r2SCAN+rVV10 predicts that ScAsTe in P4/nmm has a modulus of rigidity of 41 GPa and a Young's modulus of 105 GPa.
r2SCAN+rVV10 predicts that YMoB4(0 4 1) in Pbam has a surface energy σ of 2.8 J/m2.
HSE06 predicts that MgGa2GeN4 in I-42m has an atomic volume of 12 Å3/atom.
r2SCAN+rVV10 gives Zr2NiAs in P2_1/m a formation energy per atom of -0.9 eV atom⁻¹.